| Compound | Space group | Case | Functional | Remark | Result |
|---|---|---|---|---|---|
| Bi$_6$MgO$_{16}$S$_2$ | C2 | gadolinium dopant on a bismuth site, Wyckoff position 4c at (0.02, 0, 0.69), growth conditions giving the defect its lowest formation energy | r²SCAN with HSE06 band edges | further charges may be stable | energy of formation for net charge 0 with the electron chemical potential at the VBM 0.33 eV |
| Ti2FePd | P4/mmm | - | r²SCAN+SOC | - | magnetic anisotropy constant K -0.011 MJ/m³; magnetocrystalline anisotropy energy -0.0039 meV per magnetic atom |
| IrNbB$_3$ | Cmcm | - | DFT-r2SCAN | - | Ir quadrupolar coupling magnitude 219 MHz; frequency of the uppermost Ir NQR line 114 MHz |
| In$_4$ZnIr$_2$ | R$\bar{3}$m | Mössbauer signal from 193Ir nuclei | DFT-r2SCAN | - | nuclear quadrupole splitting of Ir -0.81 mm/s; V$_{zz}$(Ir) -5.26 ×10²¹ V/m²; electric field gradient asymmetry η at the iridium nucleus 0.00 |
| Fe$_9$ZrY$_2$ | R$\bar{3}$m | - | r²SCAN+SOC | - | magnetic anisotropy constant K -0.58 MJ/m³; magnetocrystalline anisotropy energy -0.073 meV per magnetic atom |
| CoMn$_3$V$_4$ | Pmmm | - | r²SCAN+SOC | - | magnetic anisotropy constant K 0.089 MJ/m³; magnetocrystalline anisotropy energy 0.0070 meV per magnetic atom |
| V$_2$Ba$_2$O$_7$ | P$\bar{1}$ | valence-band holes | HSE06+SOC | The holes are so heavy that they may hop rather than move in bands, which the calculation assumes | peak relaxation-time-normalized power factor at room temperature 2.3 ×10¹⁰ W/(m K² s); peak relaxation-time-normalized power factor at 600 K 2.3 ×10¹⁰ W/(m K² s); peak relaxation-time-normalized power factor at 900 K 2.3 ×10¹⁰ W/(m K² s) |
| ilmenite-type VCuO$_3$ | R$\bar{3}$ | - | GW (G₀W₀@r²SCAN) | - | computed lowest direct bandgap 0.77 eV; quasiparticle residue at the top of the valence band 0.55; quasi-particle pole strength at the conduction band bottom 0.62; computed E$_g$^SOC 0.74 eV; computed SOC-corrected minimum direct gap 0.77 eV |
| Au$_2$RuY$_3$ | P4/mmm | Mössbauer signal from 197Au nuclei | DFT-r2SCAN | - | nuclear quadrupole splitting of Au -0.54 mm/s; V$_{zz}$(Au) -5.11 ×10²¹ V/m²; electric field gradient asymmetry η at the gold nucleus 0.00 |
| HgMgRb$_2$I$_6$ | P1 | - | r²SCAN+rVV10 | - | V$_{zz}$(Hg) 25.5 ×10²¹ V/m²; electric field gradient asymmetry η at the mercury nucleus 0.72 |
| Ti2AuGa2 | P4/mbm | - | DFT-r2SCAN | - | Au quadrupolar coupling magnitude 22.1 MHz; frequency of the uppermost Au NQR line 11.0 MHz |
| IrHg$_3$K$_2$O$_6$ | C2/m | - | DFT-r2SCAN | - | V$_{zz}$(Ir) -10.4 ×10²¹ V/m²; electric field gradient asymmetry η at the iridium nucleus 0.65 |
| La2RhCu | P21/m | - | DFT-r2SCAN | - | CIELAB b* 1 |
| Fe$_4$TeSe$_3$ | Amm2 | - | r²SCAN+rVV10 shifted to the HSE06 gap | - | RI (long-wavelength limit) 2.95; electronic contribution to the dielectric constant 8.77; index of refraction at 589 nm 3.50; long-wavelength birefringence 0.692; birefringence at a wavelength of 589 nm 1.077; absorption threshold for vertical transitions at α = 1 μm⁻¹ 1.92 eV |
| VCo$_2$S$_3$ | P2$_1$/m | - | DFT-r2SCAN | - | AFM–PM transition temperature T$_N$ 253 K; Weiss temperature θ$_W$ -410 K; maximum magnon velocity 15 km/s; lowest magnon propagation speed 6.5 km/s |
| CdS | P63mc | electrons | r²SCAN+SOC | - | Seebeck coefficient α for a doping density of 1e+20/cm³ at room temperature -26 uV/K |
| LiVO2(TeO3) | P212121 | V on Te's site, in the growth that favours it most | r²SCAN with HSE06 band edges | - | defect formation energy E^f for a mid-gap Fermi level 0.79 eV |
| CrZn3 | Cmcm | - | r²SCAN+SOC | - | magnetic anisotropy constant K 0.083 MJ/m³; magnetocrystalline anisotropy energy 0.029 meV per magnetic atom |
| monolayer GeSe on Cu(110) | - | - | r²SCAN+rVV10 | the sheet didn't stay whole | change in vacuum level upon adsorption of the 2D material -0.155 eV |
| HfCs$_2$F$_6$ | P$\bar{3}$m1 | scandium dopant on a hafnium site, growth conditions most conducive to defect formation | r²SCAN with HSE06 band edges | further charges may be stable | energy of formation for net charge 0 with the electron chemical potential at the VBM 0.34 eV; energy of formation for net charge -1 with the electron chemical potential at the VBM 3.82 eV |
| SiO$_2$ deposited on Si(001), graded model | - | - | r²SCAN with HSE06 band edges | the glass was annealed by switching bonds; this method missed its lab check | valence band discontinuity (hole barrier) 3.53 eV; internal photoemission threshold 3.64 eV |
| LaCo9Ge4 | I4/mcm | - | r²SCAN+SOC | - | m$_L$(La) with spins along the c direction -0.008 μ_B; orbital moment of La for a-axis magnetisation -0.014 μ_B |
| VNa$_3$B$_6$O$_{13}$ | P2$_1$2$_1$2$_1$ | structure relaxed at the r²SCAN level | G0W0 and the Bethe-Salpeter equation, for the lowest exciton, which may be dark or indirect | - | computed optical band gap 3.37 eV |
| NpDyK$_2$O$_6$ | Fm$\bar{3}$m | - | DFT-r2SCAN | 4f levels left out | formation energy E$_f$ calculated with spin–orbit coupling (SOC) -2.921 eV/atom |
| ZrMnNi | Imma | - | r²SCAN+SOC | - | magnetic anisotropy constant K 0.28 MJ/m³; magnetocrystalline anisotropy energy 0.079 meV per magnetic atom; magnetocrystalline anisotropy field μ₀H_A 0.99 T; magnetic hardness parameter κ 0.84; theoretical maximum energy product 98 kJ/m³ |
| AgFeSe$_2$O$_8$ | C2/m | calculated at 300 K | r²SCAN+U | - | median mean free path of heat carriers 2.1 nm; median τ$_{ph}$ (heat carriers) 1.1 ps |
| β-AlAgO$_2$ | - | silver self-interstitial, reservoirs: phases into which the host would decompose | r²SCAN with HSE06 band edges | - | energy of formation for net charge +2 with the electron chemical potential at the VBM 0.81 eV; energy of formation for net charge +1 with the electron chemical potential at the VBM 0.41 eV |
| I23 Bi12GeO20(110) on Cmcm TlI(010) | - | - | r²SCAN+rVV10 with HSE06 band edges | this method missed its lab check | conduction band step from the substrate to the film -0.40 eV |
| Cs2Rb5Au3O2 | I4/mmm | - | DFT-r2SCAN | - | V$_{zz}$(O) -0.022 ×10²¹ V/m² |
| Ir$_3$La$_4$ | I$\bar{4}$3d | - | DFT-r2SCAN | - | Ir quadrupolar coupling magnitude 465 MHz; frequency of the uppermost Ir NQR line 233 MHz |
| In$_2$Cu$_2$Te$_3$S | C2 | - | r²SCAN+rVV10 | - | square root of the a-axis mean-square displacement of Cu at 298 K 0.134 Å; rms displacement of Cu along the b axis at 298 K 0.136 Å; rms displacement of Cu along c at 298 K 0.137 Å; square root of the a-axis mean-square displacement of In at 298 K 0.115 Å; rms displacement of In along the b axis at 298 K 0.118 Å; rms displacement of In along c at 298 K 0.116 Å |
| a-Ba$_{0.9}$Ta$_{0.1}$O$_{1.15}$ deposited on 1L-MoTe$_2$ | - | - | DFT-r2SCAN | a learned potential made the glass; this method failed its lab check | insulator density 5.373 g/cm^3; high-frequency dielectric constant of the insulator 3.541 |